Computed values

Task: estimate the r2SCAN meta-GGA result for Tl3NbO4 (space group P-3).
Answer: net magnetic moment 0.00 μB/atom

Task: estimate the r2SCAN meta-GGA result for Zn2BeWN4 (space group Pc, No. 7).
Answer: net magnetic moment 0.00 μB/atom

Q: What does r²SCAN+D4 give for W3MoTe8 (space group P-6m2, No. 187)?
A: The net magnetic moment is 0.00 μB/atom.

Task: estimate the r²SCAN+rVV10 result for CsTl7(TeO3)4 (space group P1).
Answer: net magnetic moment 0.00 μB/atom

Task: estimate the r²SCAN+rVV10 result for TlTaBr5Cl3 (space group P1, No. 1).
Answer: net magnetic moment 0.00 μB/atom

Task: estimate the HSE06 hybrid DFT result for Li2MgGe (space group F-43m, No. 216).
Answer: net magnetic moment 0.00 μB/atom

Task: estimate the r2SCAN meta-GGA result for Li3AuN4 (space group P-3m1, No. 164).
Answer: net magnetic moment 0.00 μB/atom

Task: estimate the rev-vdW-DF2 result for SnBr2 (space group Pnma, No. 62).
Answer: net magnetic moment 0.00 μB/atom

Q: What does r²SCAN+rVV10 give for BaPdAs2 (space group Pmma)?
A: The net magnetic moment is 0.00 μB/atom.

Q: What does r2SCAN meta-GGA give for RbMo2SbO8 (space group P2/c, No. 13)?
A: The net magnetic moment is 0.00 μB/atom.

Task: estimate the r²SCAN+rVV10 result for TlSb2O3I (space group R3, No. 146).
Answer: net magnetic moment 0.00 μB/atom

Task: estimate the r²SCAN+D4 result for PoO2 (space group Fm-3m, No. 225).
Answer: net magnetic moment 0.00 μB/atom

Q: What does HSE06 hybrid DFT give for K4HgSb2 (space group R-3m, No. 166)?
A: The net magnetic moment is 0.00 μB/atom.

Task: estimate the r²SCAN+rVV10 result for Al(SO4)(OH) (space group C2/c, No. 15).
Answer: net magnetic moment 0.00 μB/atom

Q: What does r²SCAN+rVV10 give for L12 YPt3 (space group Pm-3m, No. 221)?
A: The net magnetic moment is 0.00 μB/atom.

Q: What does r2SCAN meta-GGA give for Cr8Al3B6 (space group Cmmm, No. 65) (remark: the magnetic order is undecided)?
A: The net magnetic moment is 0.19 μB/atom.